First-principles data

With DFT-r2SCAN, we obtain for Mo3VW2 (Cmmm) an average net Bader charge per V atom of 0.82 e, an average net Bader charge per W atom of -0.32 e and an average net Bader charge per Mo atom of -0.06 e.

With DFT-r2SCAN, we obtain for Fe4GeV (C2/m) an absolute value of eQV_zz/h at the germanium nucleus of 23.3 MHz and a highest Ge NQR frequency of 3.83 MHz.

Calculations on Al4Fe9La (I4/mcm) with DFT-r2SCAN yield a volume per atom of 14.5 Å3/atom.

Calculations on BIr6Y2 (Fm-3m) with DFT-r2SCAN yield an E_form of -0.71 eV atom⁻¹.

With DFT-r2SCAN, we obtain for Ir5SiTi2 (Pbam) (remark: metallic, and in good metals electrons carry most of the heat) a B/G of 1.95, a longitudinal acoustic velocity of 5.56 km s⁻¹, a transverse elastic wave velocity v_t of 3.07 km s⁻¹, an average sound velocity of 3.42 km s⁻¹, a Debye temperature θ_D of 422 K and a κ_L,min of 1.1 W m⁻¹ K⁻¹.

With DFT-r2SCAN, we obtain for CaAsO3 (P1) an energy spacing of the two uppermost valence bands of 1.08 eV.

With DFT-r2SCAN, we obtain for Ca6FNSn2 (Fm-3m) a B/G of 1.18, a longitudinal acoustic velocity of 5.44 km s⁻¹, a transverse elastic wave velocity v_t of 3.44 km s⁻¹, an average sound velocity of 3.78 km s⁻¹, a Debye temperature θ_D of 394 K and a κ_L,min of 0.84 W m⁻¹ K⁻¹.

With r²SCAN+U+rVV10, we obtain for Br2Ca3Cu2O4 (I4/mmm) a convex hull distance ΔE_hull of 0.0 meV atom⁻¹ and a mass density of 4.52 g/cm³.